Computed values

With HSE06, we obtain for GaAgTeSe (Cc, no. 9) a computed minimum direct energy gap of 1.25 eV. With HSE06, as a correction to r2SCAN+rVV10, we obtain for the (101) surface of Rb2TiBr4F2 (I4/mmm) (remark: the crystal distorts in a learned potential) an ionisation energy calculated with HSE06 of 6.94 eV and an EA (HSE06, most stable surface) of 4.23 eV. With RPBE, we obtain for a (110) slab of β-VAg₃O₄ a RPBE-calculated hydrogen adsorption energy ΔE_H* of -0.12 eV. With r2SCAN, we obtain for BiCo₁₃La₆ (I4/mcm, no. 140) a calculated density of 7.84 g/cm3, a signed distance to the hull of all other phases (positive above) of 19 meV atom⁻¹, an atomization energy per atom of 4.52 eV/atom and a DOS(E_F) of 0.70 per eV per atom.